Crystal & Space group & System & Method & Remark & Result \\
\hline
Sr12Si3GeO4 & Pm & +1.5% uniaxial strain along [001] & PBEsol & - & m_h* (harmonic average over directions) 0.135 m0; strain-induced change in total energy 1.216 meV atom⁻¹; uniaxial tensile stress (negative in compression) 1.060 GPa \\
CaIn2SiO6 & Cc & -2.4% biaxial strain in the (001) plane & PBEsol & doubtful & m_h* (harmonic average over directions) 1.859 m0 \\
NaLi2Rh3S6 & R-3 & -0.8% uniaxial strain along [0001] & PBEsol & - & m_h* (harmonic average over directions) 1.239 m0; strain-induced change in total energy 0.244 meV atom⁻¹; uniaxial tensile stress (negative in compression) -0.593 GPa \\
Mg7SnO8 & R-3m & - & PBEsol & - & m_h* (harmonic average over directions) 1.351 m0 \\
CdZnTe2 & Pm & - & r²SCAN & - & m_h* (harmonic average over directions) 0.263 m0 \\
Zn3STe2 & P1 & - & WC & doubtful & m_h* (harmonic average over directions) 0.428 m0 \\
C6H8N8O8 & C2/m & at 3 GPa & rVV10 & - & m_h* (harmonic average over directions) 1.090 m0 \\
InAl4As4Sb & R3m & -0.5% biaxial strain in the (0001) plane & PBEsol & - & m_h* (harmonic average over directions) 0.223 m0; strain-induced change in total energy 0.552 meV atom⁻¹; average in-plane stress (tensile positive) -0.690 GPa \\
C2H7N3O2 & P-1 & at 3 GPa & r2SCAN+D3(BJ) & doubtful: two programs disagree under rVV10 & m_h* (harmonic average over directions) 2.777 m0 \\
MgBi2O4 & C2/m & at 1.5 GPa & GAM & - & m_h* (harmonic average over directions) 0.983 m0 \\
BaCF & C2/m & +4.5% shear strain between [100] and [010] & mBJ & doubtful & m_h* (harmonic average over directions) 6.728 m0 \\
Ba2HfSe4 & P21/m & +1.12% shear strain between [100] and [010] & PBEsol & - & m_h* (harmonic average over directions) 1.150 m0; strain-induced change in total energy 0.035 meV atom⁻¹; shearing stress (τ) 0.032 GPa \\